Relaxed structures from a DFT study of the ligand transfer F* + B(CH3)3 → CH3* + BF(CH3)2, which hands CH3 to a top Zr atom (originally bonded to 5 F and 3 O) on fluorinated monoclinic ZrO2(-111), with 18.0 F per nm²

They can include metastable forms and reference structures, such as a clean host or a free molecule. Learned potentials proposed many of the starting structures, and made any amorphous part.

A slab (BC3F48H9O48Zr36), relaxed in r2SCAN+rVV10 with the first 48 atoms held:
145
Lattice="11.9703 0 0 -4.9808 11.1149 0 0 0 27.5" pbc="T T F"
F 9.416 1.998 6.005
F 3.769 5.708 6.004
F -1.879 9.416 6
F 6.556 1.361 6.582
F 0.907 5.067 6.582
F 7.224 8.771 6.582
F 2.499 2.951 6.812
F 8.819 6.657 6.812
F 3.168 10.36 6.813
F -0.054 2.424 6.918
F 6.268 6.127 6.92
F 0.618 9.832 6.919
F 1.662 0.015 7.116
F 7.983 3.722 7.116
F 2.332 7.427 7.116
F 10.669 0.321 7.457
F 5.018 4.027 7.456
F -0.633 7.733 7.457
Zr 9.733 2.516 7.792
Zr 4.082 6.221 7.793
Zr -1.568 9.925 7.79
O 4.276 0.652 7.855
O -1.375 4.358 7.854
O 4.945 8.062 7.856
Zr 6.382 0.217 8.083
Zr 0.73 3.923 8.081
Zr 7.05 7.628 8.082
Zr 3.832 2.529 8.253
Zr -1.818 6.235 8.253
Zr 4.502 9.94 8.254
F 8.421 0.907 8.529
F 2.77 4.612 8.528
F -2.88 8.319 8.529
Zr 0.496 0.382 8.725
Zr 6.815 4.087 8.724
Zr 1.165 7.793 8.724
F 1.828 2.098 8.913
F 8.149 5.802 8.914
F 2.499 9.507 8.915
O 5.924 2.207 8.965
O 0.273 5.912 8.964
O 6.593 9.617 8.966
O -0.662 2.122 9.224
O 5.658 5.827 9.225
O 0.008 9.533 9.225
O 8.57 3.279 9.473
O 2.92 6.984 9.473
O -2.73 10.69 9.473
O 3.85 2.964 10.199
O -1.8 6.671 10.199
O 4.521 10.375 10.2
O 6.656 0.241 10.514
O 1.006 3.945 10.513
O 7.325 7.651 10.513
O 0.224 0.289 10.839
O 6.544 3.993 10.839
O 0.893 7.699 10.839
Zr 5.558 2.019 11.126
Zr -0.093 5.725 11.126
Zr 6.227 9.429 11.127
O 4.253 0.461 11.313
Zr -0.284 2.361 11.335
O -1.398 4.166 11.308
Zr 6.036 6.066 11.338
O 4.921 7.871 11.313
Zr 0.385 9.771 11.338
Zr 8.606 3.541 11.542
Zr 2.956 7.244 11.544
Zr -2.694 10.95 11.544
O 9.722 1.736 11.565
O 4.07 5.44 11.565
O -1.58 9.146 11.565
Zr 8.419 0.178 11.752
Zr 2.768 3.882 11.752
Zr -2.882 7.589 11.751
O 1.777 1.907 12.037
O 8.098 5.613 12.035
O 2.448 9.317 12.036
O 7.321 1.958 12.367
O 1.67 5.662 12.366
O -3.981 9.369 12.367
O 4.478 2.935 12.683
O -1.174 6.642 12.683
O 5.146 10.344 12.685
O -0.255 2.615 13.406
O 6.064 6.318 13.407
O 0.413 10.022 13.407
O 8.996 3.793 13.649
O 2.671 0.085 13.657
O 3.337 7.492 13.658
O 2.399 3.689 13.906
O -3.253 7.399 13.905
O 3.068 11.101 13.907
F 0.18 0.095 13.972
F 6.505 3.799 13.972
F 0.85 7.505 13.975
Zr 7.832 5.521 14.148
Zr 2.18 9.224 14.148
Zr 1.514 1.812 14.151
F -0.094 4.983 14.344
F 5.553 1.273 14.354
F 6.222 8.683 14.355
Zr 4.496 3.363 14.627
Zr -1.157 7.068 14.629
Zr 5.163 10.771 14.629
Zr 7.592 1.965 14.808
Zr 1.942 5.673 14.807
Zr -3.709 9.378 14.809
O 9.698 1.536 15.019
O 4.05 5.241 15.02
O -1.603 8.947 15.024
Zr -1.412 3.378 15.077
Zr 4.905 7.085 15.101
Zr -0.744 10.789 15.101
F 3.303 1.875 15.431
F -2.353 5.582 15.424
F 3.969 9.283 15.431
F 0.339 2.166 15.758
F 6.663 5.879 15.76
F 1.013 9.586 15.76
F 8.401 3.462 15.96
F 2.742 7.161 15.975
F -2.911 10.874 15.97
F 5.843 2.933 16.065
F 0.186 6.636 16.066
F 6.507 10.343 16.067
F 7.42 0.811 16.299
F 1.781 4.517 16.299
F 8.093 8.223 16.3
F -1.036 3.953 16.842
F 4.561 0.194 16.886
F 5.229 7.605 16.885
H 8.216 4.941 18.104
H 8.493 2.323 18.421
H 10.188 1.786 18.573
H -2.48 6.069 18.641
C 8.971 5.134 18.87
C 9.416 2.441 18.992
B 9.928 3.92 19.155
H -0.127 5.044 19.36
H 0.039 3.329 19.792
C -0.637 4.186 19.805
H 8.411 5.325 19.796
H 9.225 2.037 19.995
H -0.795 4.451 20.859

A slab (BC3F48H9O48Zr36), relaxed in r2SCAN+rVV10 with the first 48 atoms held:
145
Lattice="11.9703 0 0 -4.9808 11.1149 0 0 0 27.5" pbc="T T F"
F 9.416 1.998 6.005
F 3.769 5.708 6.004
F -1.879 9.416 6
F 6.556 1.361 6.582
F 0.907 5.067 6.582
F 7.224 8.771 6.582
F 2.499 2.951 6.812
F 8.819 6.657 6.812
F 3.168 10.36 6.813
F -0.054 2.424 6.918
F 6.268 6.127 6.92
F 0.618 9.832 6.919
F 1.662 0.015 7.116
F 7.983 3.722 7.116
F 2.332 7.427 7.116
F 10.669 0.321 7.457
F 5.018 4.027 7.456
F -0.633 7.733 7.457
Zr 9.733 2.516 7.792
Zr 4.082 6.221 7.793
Zr -1.568 9.925 7.79
O 4.276 0.652 7.855
O -1.375 4.358 7.854
O 4.945 8.062 7.856
Zr 6.382 0.217 8.083
Zr 0.73 3.923 8.081
Zr 7.05 7.628 8.082
Zr 3.832 2.529 8.253
Zr -1.818 6.235 8.253
Zr 4.502 9.94 8.254
F 8.421 0.907 8.529
F 2.77 4.612 8.528
F -2.88 8.319 8.529
Zr 0.496 0.382 8.725
Zr 6.815 4.087 8.724
Zr 1.165 7.793 8.724
F 1.828 2.098 8.913
F 8.149 5.802 8.914
F 2.499 9.507 8.915
O 5.924 2.207 8.965
O 0.273 5.912 8.964
O 6.593 9.617 8.966
O -0.662 2.122 9.224
O 5.658 5.827 9.225
O 0.008 9.533 9.225
O 8.57 3.279 9.473
O 2.92 6.984 9.473
O -2.73 10.69 9.473
O 3.85 2.963 10.199
O -1.799 6.671 10.198
O 4.521 10.375 10.2
O 6.657 0.242 10.515
O 1.005 3.945 10.512
O 7.325 7.652 10.512
O 0.224 0.289 10.84
O 6.544 3.992 10.839
O 0.893 7.698 10.839
Zr 5.558 2.02 11.126
Zr -0.093 5.724 11.126
Zr 6.227 9.429 11.126
O 4.253 0.462 11.313
Zr -0.284 2.362 11.337
O -1.399 4.166 11.309
Zr 6.035 6.066 11.335
O 4.922 7.871 11.312
Zr 0.386 9.771 11.338
Zr 8.608 3.54 11.542
Zr 2.955 7.244 11.544
Zr -2.694 10.951 11.544
O 9.721 1.736 11.565
O 4.069 5.44 11.561
O -1.579 9.147 11.564
Zr -2.881 7.589 11.748
Zr 8.419 0.176 11.753
Zr 2.769 3.882 11.751
O 1.779 1.908 12.037
O 8.098 5.613 12.031
O 2.448 9.316 12.035
O 7.321 1.957 12.371
O 1.669 5.662 12.366
O -3.98 9.37 12.366
O 4.479 2.938 12.684
O -1.174 6.64 12.682
O 5.146 10.343 12.686
O -0.252 2.623 13.406
O 6.059 6.312 13.405
O 0.415 10.023 13.407
O 2.669 0.085 13.657
O 8.989 3.794 13.657
O 3.338 7.491 13.657
O 2.4 3.692 13.907
O -3.253 7.399 13.898
O 3.067 11.095 13.905
F 0.179 0.102 13.967
F 6.506 3.798 13.976
F 0.849 7.503 13.973
Zr 1.513 1.816 14.149
Zr 7.829 5.525 14.141
Zr 2.18 9.222 14.149
F 6.222 8.673 14.342
F 5.551 1.275 14.353
F -0.1 4.982 14.351
Zr 4.497 3.364 14.629
Zr -1.159 7.067 14.627
Zr 5.166 10.767 14.628
Zr 7.597 1.965 14.796
Zr 1.941 5.673 14.808
Zr -3.708 9.378 14.802
O 9.703 1.534 14.987
O 4.048 5.241 15.025
O -1.599 8.947 15.017
Zr -1.415 3.378 15.091
Zr 4.906 7.084 15.1
Zr -0.744 10.79 15.101
F 3.301 1.875 15.431
F -2.361 5.583 15.427
F 3.972 9.28 15.431
F 0.338 2.173 15.759
F 6.665 5.88 15.757
F 1.012 9.583 15.76
F 8.418 3.433 15.982
F 2.741 7.165 15.972
F 6.534 10.313 16.047
F -2.904 10.869 15.97
F 5.841 2.936 16.067
F 0.185 6.639 16.066
F 7.417 0.808 16.286
F 1.776 4.518 16.301
F 8.108 8.211 16.289
F 4.564 0.196 16.885
F -1.045 3.962 16.855
F 5.236 7.606 16.884
H 10.972 0.903 17.752
H 9.27 1.452 17.94
C 10.248 1.372 18.423
H 0.978 2.297 18.708
B -1.205 2.712 19.071
H 8.787 3.777 19.075
H 10.109 0.655 19.244
C 0.328 2.898 19.349
H 0.647 3.942 19.298
C 9.729 3.75 19.628
H -1.846 4.764 19.71
H 0.523 2.575 20.381
H 9.469 3.441 20.651

A slab (BC3F48H9O48Zr36), relaxed in r2SCAN+rVV10 with the first 48 atoms held:
145
Lattice="11.9703 0 0 -4.9808 11.1149 0 0 0 27.5" pbc="T T F"
F 9.416 1.998 6.005
F 3.769 5.708 6.004
F -1.879 9.416 6
F 6.556 1.361 6.582
F 0.907 5.067 6.582
F 7.224 8.771 6.582
F 2.499 2.951 6.812
F 8.819 6.657 6.812
F 3.168 10.36 6.813
F -0.054 2.424 6.918
F 6.268 6.127 6.92
F 0.618 9.832 6.919
F 1.662 0.015 7.116
F 7.983 3.722 7.116
F 2.332 7.427 7.116
F 10.669 0.321 7.457
F 5.018 4.027 7.456
F -0.633 7.733 7.457
Zr 9.733 2.516 7.792
Zr 4.082 6.221 7.793
Zr -1.568 9.925 7.79
O 4.276 0.652 7.855
O -1.375 4.358 7.854
O 4.945 8.062 7.856
Zr 6.382 0.217 8.083
Zr 0.73 3.923 8.081
Zr 7.05 7.628 8.082
Zr 3.832 2.529 8.253
Zr -1.818 6.235 8.253
Zr 4.502 9.94 8.254
F 8.421 0.907 8.529
F 2.77 4.612 8.528
F -2.88 8.319 8.529
Zr 0.496 0.382 8.725
Zr 6.815 4.087 8.724
Zr 1.165 7.793 8.724
F 1.828 2.098 8.913
F 8.149 5.802 8.914
F 2.499 9.507 8.915
O 5.924 2.207 8.965
O 0.273 5.912 8.964
O 6.593 9.617 8.966
O -0.662 2.122 9.224
O 5.658 5.827 9.225
O 0.008 9.533 9.225
O 8.57 3.279 9.473
O 2.92 6.984 9.473
O -2.73 10.69 9.473
O 3.851 2.964 10.199
O -1.799 6.671 10.199
O 4.521 10.374 10.2
O 6.657 0.241 10.515
O 1.005 3.945 10.513
O 7.325 7.652 10.513
O 0.224 0.289 10.84
O 6.544 3.992 10.84
O 0.893 7.698 10.839
Zr 5.557 2.02 11.126
Zr -0.093 5.725 11.126
Zr 6.227 9.429 11.127
O 4.253 0.461 11.313
Zr -0.284 2.362 11.338
O -1.399 4.166 11.31
Zr 6.035 6.066 11.335
O 4.922 7.871 11.313
Zr 0.386 9.771 11.338
Zr 8.608 3.54 11.544
Zr 2.956 7.245 11.544
Zr -2.693 10.951 11.544
O 9.72 1.736 11.564
O 4.07 5.441 11.562
O -1.579 9.146 11.564
Zr -2.881 7.589 11.749
Zr 8.42 0.176 11.752
Zr 2.769 3.883 11.751
O 1.78 1.907 12.035
O 8.098 5.614 12.031
O 2.448 9.316 12.036
O 7.321 1.957 12.372
O 1.669 5.662 12.367
O -3.98 9.37 12.367
O 4.477 2.937 12.682
O -1.174 6.639 12.683
O 5.146 10.344 12.685
O -0.252 2.62 13.406
O 6.062 6.317 13.404
O 0.415 10.024 13.408
O 2.667 0.083 13.658
O 8.987 3.793 13.658
O 3.334 7.489 13.657
O 2.4 3.693 13.905
O -3.251 7.398 13.9
O 3.067 11.096 13.905
F 0.179 0.099 13.973
F 6.503 3.801 13.971
F 0.848 7.505 13.972
Zr 1.511 1.817 14.146
Zr 7.832 5.524 14.142
Zr 2.179 9.223 14.15
F 6.226 8.677 14.343
F 5.55 1.276 14.351
F -0.099 4.98 14.356
Zr 4.495 3.364 14.627
Zr -1.158 7.068 14.628
Zr 5.164 10.772 14.629
Zr 7.597 1.972 14.788
Zr 1.943 5.676 14.805
Zr -3.706 9.38 14.8
O 9.701 1.538 14.988
O 4.05 5.243 15.019
O -1.599 8.948 15.017
Zr -1.413 3.382 15.108
Zr 4.908 7.085 15.093
Zr -0.744 10.792 15.101
F 3.299 1.875 15.43
F -2.357 5.582 15.43
F 3.976 9.275 15.424
F 0.343 2.178 15.76
F 6.666 5.875 15.755
F 1.014 9.588 15.762
F 8.412 3.439 15.98
F 2.745 7.165 15.973
F -2.909 10.868 15.973
F 5.838 2.94 16.064
F 0.188 6.641 16.065
F 6.519 10.319 16.055
F 7.412 0.817 16.281
F 1.781 4.521 16.298
F 8.102 8.216 16.291
F 4.558 0.196 16.886
F -1.063 3.935 16.876
F 5.249 7.597 16.879
H 9.44 1.322 17.806
H 11.229 1.209 17.928
H 3.137 10.131 18.005
C 10.278 0.941 18.396
H 6.748 9.066 18.552
H 3.878 8.721 18.814
C 3.817 9.81 18.799
B 5.203 10.544 18.814
H 10.264 1.517 19.333
C 6.474 9.792 19.329
H -4.622 10.419 19.517
H 3.313 10.107 19.732
H 6.268 9.184 20.215

A slab (CF47H3O48Zr36), relaxed in r2SCAN+rVV10 with the first 48 atoms held:
135
Lattice="11.9703 0 0 -4.9808 11.1149 0 0 0 27.5" pbc="T T F"
F 9.416 1.998 6.005
F 3.769 5.708 6.004
F -1.879 9.416 6
F 6.556 1.361 6.582
F 0.907 5.067 6.582
F 7.224 8.771 6.582
F 2.499 2.951 6.812
F 8.819 6.657 6.812
F 3.168 10.36 6.813
F -0.054 2.424 6.918
F 6.268 6.127 6.92
F 0.618 9.832 6.919
F 1.662 0.015 7.116
F 7.983 3.722 7.116
F 2.332 7.427 7.116
F 10.669 0.321 7.457
F 5.018 4.027 7.456
F -0.633 7.733 7.457
Zr 9.733 2.516 7.792
Zr 4.082 6.221 7.793
Zr -1.568 9.925 7.79
O 4.276 0.652 7.855
O -1.375 4.358 7.854
O 4.945 8.062 7.856
Zr 6.382 0.217 8.083
Zr 0.73 3.923 8.081
Zr 7.05 7.628 8.082
Zr 3.832 2.529 8.253
Zr -1.818 6.235 8.253
Zr 4.502 9.94 8.254
F 8.421 0.907 8.529
F 2.77 4.612 8.528
F -2.88 8.319 8.529
Zr 0.496 0.382 8.725
Zr 6.815 4.087 8.724
Zr 1.165 7.793 8.724
F 1.828 2.098 8.913
F 8.149 5.802 8.914
F 2.499 9.507 8.915
O 5.924 2.207 8.965
O 0.273 5.912 8.964
O 6.593 9.617 8.966
O -0.662 2.122 9.224
O 5.658 5.827 9.225
O 0.008 9.533 9.225
O 8.57 3.279 9.473
O 2.92 6.984 9.473
O -2.73 10.69 9.473
O 3.852 2.967 10.197
O -1.799 6.669 10.2
O 4.521 10.375 10.2
O 6.657 0.241 10.514
O 1.004 3.947 10.514
O 7.326 7.653 10.514
O 0.224 0.287 10.842
O 6.544 3.994 10.841
O 0.893 7.698 10.839
Zr 5.556 2.02 11.126
Zr -0.094 5.724 11.126
Zr 6.228 9.431 11.127
O 4.253 0.459 11.31
Zr -0.282 2.361 11.342
O -1.398 4.166 11.321
Zr 6.036 6.068 11.337
O 4.92 7.872 11.311
Zr 0.386 9.771 11.337
Zr 8.606 3.543 11.547
Zr 2.957 7.246 11.541
Zr -2.692 10.949 11.544
O 9.719 1.737 11.568
O 4.07 5.441 11.567
O -1.579 9.143 11.566
Zr 8.42 0.178 11.75
Zr 2.77 3.88 11.748
Zr -2.882 7.585 11.753
O 1.791 1.905 12.028
O 8.098 5.618 12.034
O 2.448 9.316 12.036
O 7.315 1.958 12.37
O 1.669 5.664 12.372
O -3.981 9.365 12.373
O 4.472 2.929 12.681
O -1.171 6.635 12.686
O 5.148 10.345 12.684
O -0.236 2.605 13.401
O 6.068 6.333 13.406
O 0.413 10.025 13.407
O 2.664 0.076 13.659
O 8.947 3.789 13.659
O 3.328 7.486 13.658
O 2.402 3.696 13.904
O -3.246 7.395 13.912
O 3.066 11.102 13.901
F 0.18 0.096 13.983
F 6.478 3.813 13.97
F 0.846 7.509 13.979
Zr 1.507 1.819 14.145
Zr 7.823 5.522 14.149
Zr 2.179 9.23 14.147
F 5.55 1.278 14.355
F -0.087 4.977 14.38
F 6.226 8.692 14.364
Zr 4.485 3.367 14.626
Zr -1.157 7.073 14.628
Zr 5.158 10.787 14.627
Zr 7.591 1.986 14.78
Zr 1.96 5.69 14.775
Zr -3.703 9.387 14.795
O 9.694 1.554 14.996
O 4.059 5.255 15.002
O -1.599 8.953 15.021
Zr -1.428 3.398 15.114
Zr 4.909 7.099 15.104
Zr -0.745 10.798 15.101
F 3.299 1.871 15.43
F -2.336 5.565 15.431
F 3.972 9.284 15.424
F 0.368 2.222 15.769
F 6.664 5.898 15.764
F 1.017 9.6 15.76
F 8.356 3.477 15.967
F 2.738 7.174 15.967
F -2.918 10.874 15.973
F 5.815 2.942 16.069
F 0.167 6.652 16.081
F 6.481 10.364 16.078
F 7.435 0.835 16.283
F 1.822 4.555 16.297
F 8.094 8.241 16.298
F 4.549 0.186 16.894
F 5.218 7.599 16.897
C -1.166 3.777 17.269
H -0.159 4.131 17.498
H 10.688 2.795 17.746
H -1.911 4.453 17.691

A slab (BC3F48H9O48Zr36), relaxed in r2SCAN+rVV10 with the first 48 atoms held:
145
Lattice="11.9703 0 0 -4.9808 11.1149 0 0 0 27.5" pbc="T T F"
F 9.416 1.998 6.005
F 3.769 5.708 6.004
F -1.879 9.416 6
F 6.556 1.361 6.582
F 0.907 5.067 6.582
F 7.224 8.771 6.582
F 2.499 2.951 6.812
F 8.819 6.657 6.812
F 3.168 10.36 6.813
F -0.054 2.424 6.918
F 6.268 6.127 6.92
F 0.618 9.832 6.919
F 1.662 0.015 7.116
F 7.983 3.722 7.116
F 2.332 7.427 7.116
F 10.669 0.321 7.457
F 5.018 4.027 7.456
F -0.633 7.733 7.457
Zr 9.733 2.516 7.792
Zr 4.082 6.221 7.793
Zr -1.568 9.925 7.79
O 4.276 0.652 7.855
O -1.375 4.358 7.854
O 4.945 8.062 7.856
Zr 6.382 0.217 8.083
Zr 0.73 3.923 8.081
Zr 7.05 7.628 8.082
Zr 3.832 2.529 8.253
Zr -1.818 6.235 8.253
Zr 4.502 9.94 8.254
F 8.421 0.907 8.529
F 2.77 4.612 8.528
F -2.88 8.319 8.529
Zr 0.496 0.382 8.725
Zr 6.815 4.087 8.724
Zr 1.165 7.793 8.724
F 1.828 2.098 8.913
F 8.149 5.802 8.914
F 2.499 9.507 8.915
O 5.924 2.207 8.965
O 0.273 5.912 8.964
O 6.593 9.617 8.966
O -0.662 2.122 9.224
O 5.658 5.827 9.225
O 0.008 9.533 9.225
O 8.57 3.279 9.473
O 2.92 6.984 9.473
O -2.73 10.69 9.473
O 3.851 2.964 10.199
O -1.799 6.671 10.199
O 4.521 10.374 10.2
O 6.657 0.242 10.515
O 1.005 3.945 10.513
O 7.325 7.652 10.512
O 0.224 0.289 10.84
O 6.544 3.992 10.84
O 0.893 7.699 10.839
Zr 5.557 2.02 11.126
Zr -0.093 5.725 11.126
Zr 6.227 9.429 11.127
O 4.253 0.461 11.313
Zr -0.284 2.362 11.338
O -1.399 4.166 11.31
Zr 6.035 6.067 11.335
O 4.922 7.871 11.313
Zr 0.386 9.771 11.338
Zr 8.608 3.54 11.544
Zr 2.956 7.245 11.544
Zr -2.693 10.951 11.544
O 9.72 1.736 11.564
O 4.07 5.441 11.562
O -1.579 9.146 11.565
Zr -2.88 7.589 11.749
Zr 8.42 0.176 11.752
Zr 2.769 3.883 11.751
O 1.78 1.907 12.035
O 8.098 5.614 12.031
O 2.448 9.316 12.036
O 7.321 1.957 12.372
O 1.669 5.663 12.367
O -3.98 9.369 12.367
O 4.477 2.937 12.683
O -1.174 6.639 12.683
O 5.147 10.344 12.685
O -0.252 2.62 13.406
O 6.062 6.317 13.404
O 0.415 10.023 13.408
O 2.667 0.082 13.658
O 8.987 3.793 13.658
O 3.335 7.489 13.657
O 2.4 3.693 13.905
O -3.25 7.399 13.9
O 3.067 11.096 13.905
F 0.179 0.099 13.973
F 6.503 3.801 13.972
F 0.849 7.505 13.972
Zr 1.511 1.818 14.146
Zr 7.832 5.524 14.142
Zr 2.179 9.223 14.15
F 6.226 8.677 14.343
F 5.55 1.276 14.352
F -0.099 4.98 14.356
Zr 4.495 3.364 14.627
Zr -1.157 7.068 14.628
Zr 5.164 10.771 14.628
Zr 7.598 1.971 14.788
Zr 1.943 5.676 14.805
Zr -3.706 9.38 14.801
O 9.701 1.538 14.988
O 4.05 5.243 15.019
O -1.599 8.948 15.017
Zr -1.413 3.382 15.108
Zr 4.908 7.085 15.093
Zr -0.744 10.792 15.101
F 3.299 1.875 15.43
F -2.357 5.582 15.43
F 3.977 9.275 15.424
F 0.343 2.178 15.759
F 6.667 5.875 15.755
F 1.014 9.588 15.762
F 8.413 3.438 15.98
F 2.745 7.165 15.973
F -2.908 10.868 15.973
F 5.839 2.94 16.064
F 0.188 6.641 16.065
F 6.521 10.319 16.055
F 7.412 0.817 16.281
F 1.781 4.521 16.298
F 8.103 8.216 16.291
F 4.559 0.197 16.886
F -1.063 3.936 16.877
F 5.25 7.598 16.879
H 9.442 1.323 17.806
H 11.23 1.211 17.928
H 3.137 10.132 18.009
C 10.28 0.943 18.396
H 6.756 9.077 18.545
H 3.882 8.723 18.816
C 3.819 9.811 18.801
B 5.205 10.546 18.815
H 10.265 1.519 19.333
C 6.476 9.794 19.329
H -4.622 10.421 19.527
H 3.319 10.108 19.736
H 6.268 9.176 20.207

A slab (BC3F48H9O48Zr36), relaxed in r2SCAN+rVV10 with the first 48 atoms held:
145
Lattice="11.9703 0 0 -4.9808 11.1149 0 0 0 27.5" pbc="T T F"
F 9.416 1.998 6.005
F 3.769 5.708 6.004
F -1.879 9.416 6
F 6.556 1.361 6.582
F 0.907 5.067 6.582
F 7.224 8.771 6.582
F 2.499 2.951 6.812
F 8.819 6.657 6.812
F 3.168 10.36 6.813
F -0.054 2.424 6.918
F 6.268 6.127 6.92
F 0.618 9.832 6.919
F 1.662 0.015 7.116
F 7.983 3.722 7.116
F 2.332 7.427 7.116
F 10.669 0.321 7.457
F 5.018 4.027 7.456
F -0.633 7.733 7.457
Zr 9.733 2.516 7.792
Zr 4.082 6.221 7.793
Zr -1.568 9.925 7.79
O 4.276 0.652 7.855
O -1.375 4.358 7.854
O 4.945 8.062 7.856
Zr 6.382 0.217 8.083
Zr 0.73 3.923 8.081
Zr 7.05 7.628 8.082
Zr 3.832 2.529 8.253
Zr -1.818 6.235 8.253
Zr 4.502 9.94 8.254
F 8.421 0.907 8.529
F 2.77 4.612 8.528
F -2.88 8.319 8.529
Zr 0.496 0.382 8.725
Zr 6.815 4.087 8.724
Zr 1.165 7.793 8.724
F 1.828 2.098 8.913
F 8.149 5.802 8.914
F 2.499 9.507 8.915
O 5.924 2.207 8.965
O 0.273 5.912 8.964
O 6.593 9.617 8.966
O -0.662 2.122 9.224
O 5.658 5.827 9.225
O 0.008 9.533 9.225
O 8.57 3.279 9.473
O 2.92 6.984 9.473
O -2.73 10.69 9.473
O 3.851 2.963 10.199
O -1.799 6.67 10.199
O 4.521 10.374 10.2
O 6.657 0.242 10.515
O 1.005 3.945 10.513
O 7.325 7.652 10.512
O 0.224 0.289 10.84
O 6.544 3.992 10.84
O 0.893 7.698 10.839
Zr 5.557 2.02 11.126
Zr -0.093 5.724 11.126
Zr 6.227 9.429 11.127
O 4.253 0.461 11.313
Zr -0.284 2.362 11.339
O -1.399 4.166 11.31
Zr 6.035 6.067 11.335
O 4.921 7.871 11.312
Zr 0.386 9.771 11.338
Zr 8.608 3.541 11.544
Zr 2.955 7.244 11.544
Zr -2.693 10.95 11.544
O 9.72 1.736 11.564
O 4.07 5.44 11.562
O -1.579 9.146 11.564
Zr -2.88 7.589 11.749
Zr 8.42 0.176 11.752
Zr 2.769 3.883 11.751
O 1.78 1.907 12.035
O 8.098 5.614 12.031
O 2.448 9.316 12.036
O 7.321 1.957 12.372
O 1.669 5.662 12.367
O -3.98 9.369 12.367
O 4.477 2.937 12.682
O -1.174 6.639 12.683
O 5.146 10.344 12.685
O -0.252 2.621 13.406
O 6.062 6.317 13.404
O 0.415 10.024 13.408
O 2.666 0.081 13.658
O 8.987 3.793 13.658
O 3.334 7.489 13.656
O 2.4 3.693 13.906
O -3.25 7.398 13.9
O 3.067 11.096 13.904
F 0.179 0.1 13.972
F 6.503 3.801 13.971
F 0.849 7.505 13.972
Zr 1.511 1.817 14.146
Zr 7.832 5.524 14.142
Zr 2.179 9.223 14.149
F 6.226 8.678 14.343
F 5.55 1.276 14.352
F -0.099 4.98 14.356
Zr 4.495 3.364 14.627
Zr -1.157 7.068 14.628
Zr 5.164 10.772 14.629
Zr 7.598 1.972 14.787
Zr 1.943 5.676 14.805
Zr -3.706 9.381 14.798
O 9.701 1.538 14.987
O 4.05 5.243 15.018
O -1.599 8.948 15.017
Zr -1.413 3.382 15.108
Zr 4.908 7.085 15.093
Zr -0.744 10.793 15.102
F 3.3 1.874 15.429
F -2.356 5.582 15.43
F 3.976 9.275 15.424
F 0.343 2.178 15.76
F 6.666 5.875 15.755
F 1.015 9.589 15.762
F 8.411 3.44 15.979
F 2.746 7.165 15.973
F -2.91 10.869 15.972
F 5.838 2.941 16.064
F 0.188 6.641 16.065
F 6.52 10.32 16.054
F 7.412 0.819 16.281
F 1.782 4.522 16.3
F 8.102 8.218 16.29
F 4.555 0.193 16.889
F -1.064 3.934 16.877
F 5.25 7.599 16.878
H 9.453 1.309 17.787
H 11.239 1.199 17.945
H 3.125 10.137 18.01
C 10.28 0.931 18.395
H 6.761 9.087 18.534
H 3.867 8.717 18.8
C 3.808 9.806 18.796
B 5.197 10.535 18.817
H 10.244 1.51 19.33
C 6.466 9.78 19.334
H -4.641 10.41 19.556
H 3.311 10.093 19.736
H 6.254 9.138 20.194
